Calculated properties

At the DD-RSH-CAM level, a Pt-for-Ce substitution (Pt_Ce) in ceria (cerium dioxide) shows a distance between Pt and its nearest neighbor O in the -2 charge state of 2.00 Å and a magnitude of the Pt displacement from its lattice site for defect charge -2 of 1.31 Å.